Calculated properties

* a-InGaZnO4 at a low density of 5.24 g/cm³, O atom (of a hydroxyl; neighbours In at 2.02 Å (which has 4 O), In at 2.12 Å (5 O); H at 0.996 Å; 1.0 Å from the defect) at interstitial H (charge +1; as a hydroxyl; nearest metals Zn at 2.4 Å, In at 2.5 Å, In at 2.7 Å, In at 2.7 Å and Zn at 3.6 Å), 1 eV broadening, energies calibrated against the measured ZnO peak: r2SCAN with a full core hole (remark: such values missed their lab check; a learned potential made the glass) onset energy of the oxygen K-edge NEXAFS spectrum at the 0.25 Mb level 532.68 eV, center of gravity of the O K-edge absorption from 528 to 548 eV 539.62 eV, X-ray absorption peak energy E_p (O K edge, 1st of 2 peaks) 534.0 eV, O K-edge NEXAFS peak energy (2nd peak out of 2) 539.4 eV
* amorphous ternary oxide containing indium and zinc in a mole ratio of 2 to 1, O atom (neighbours Zn at 2.01 Å (which has 4 O), In at 2.03 Å (4 O), In at 2.17 Å (6 O), In at 2.23 Å (6 O); 3.92 Å from the defect) at an O vacancy (charge +2; the missing O was bonded to 3 In and 1 Zn; nearest metals In at 2.3 Å, Zn at 2.4 Å, In at 2.7 Å, In at 2.8 Å and In at 3.0 Å), 1 eV broadening, energies calibrated against the measured ZnO peak: r2SCAN with half a core hole (remark: such values missed their lab check; a learned potential made the glass; includes a lasting rearrangement of the glass) onset energy of the oxygen K-edge NEXAFS spectrum at the 0.25 Mb level 531.43 eV, center of gravity of the O K-edge absorption from 528 to 548 eV 538.49 eV, X-ray absorption peak energy E_p (O K edge, 1st of 3 peaks) 534.7 eV, O K-edge NEXAFS peak energy (2nd peak out of 3) 537.5 eV, position of the 3rd of 3 oxygen K-edge X-ray absorption peaks 540.9 eV
* amorphous ternary oxide containing indium and gallium in a mole ratio of 2 to 1, O atom (neighbours In at 2.19 Å (which has 6 O), In at 2.20 Å (5 O), In at 2.25 Å (6 O), In at 2.30 Å (6 O); 2.02 Å from the defect) at an O vacancy (charge +2; the missing O was bonded to 2 In and 2 Ga; nearest metals Ga at 2.3 Å, Ga at 2.3 Å, In at 2.4 Å, In at 2.4 Å and In at 3.6 Å), 1 eV broadening, energies calibrated against the measured ZnO peak: r2SCAN with half a core hole (remark: such values missed their lab check; a learned potential made the glass) onset energy of the oxygen K-edge NEXAFS spectrum at the 0.25 Mb level 531.21 eV, center of gravity of the O K-edge absorption from 528 to 548 eV 537.95 eV, X-ray absorption peak energy E_p (O K edge, 1st of 2 peaks) 533.3 eV, O K-edge NEXAFS peak energy (2nd peak out of 2) 537.9 eV
* amorphous ternary oxide containing gallium and zinc in a mole ratio of 1 to 2, O atom (neighbours Zn at 1.93 Å (which has 4 O), Ga at 2.00 Å (5 O), Zn at 2.01 Å (4 O), Zn at 2.04 Å (5 O)), non-defective cell, melt-quench realization 5, spectrum broadened by 1 eV, photon energies calibrated using the experimental ZnO peak: LAK with a full core hole on r2SCAN geometries (remark: such values missed their lab check; a learned potential made the glass) onset energy of the oxygen K-edge NEXAFS spectrum at the 0.25 Mb level 531.82 eV, center of gravity of the O K-edge absorption from 528 to 548 eV 538.82 eV, X-ray absorption peak energy E_p (O K edge, 1st of 4 peaks) 534.9 eV, O K-edge NEXAFS peak energy (2nd peak out of 4) 538.3 eV, position of the 3rd of 4 oxygen K-edge X-ray absorption peaks 541.4 eV, 4th peak energy in O K-XANES (of 4 peaks) 547.1 eV
* amorphous indium gallium zinc oxide with an atomic ratio of In:Ga:Zn = 1:4:1, O atom (neighbours Ga at 1.93 Å (which has 5 O), Zn at 1.98 Å (4 O), Ga at 1.98 Å (5 O), Ga at 2.05 Å (5 O)), non-defective cell, melt-quench realization 7, spectrum broadened by 1 eV, photon energies calibrated using the experimental ZnO peak: LAK with a full core hole on r2SCAN geometries (remark: such values missed their lab check; a learned potential made the glass) onset energy of the oxygen K-edge NEXAFS spectrum at the 0.25 Mb level 532.85 eV, center of gravity of the O K-edge absorption from 528 to 548 eV 538.97 eV, X-ray absorption peak energy E_p (O K edge, 1st of 2 peaks) 534.5 eV, O K-edge NEXAFS peak energy (2nd peak out of 2) 540.1 eV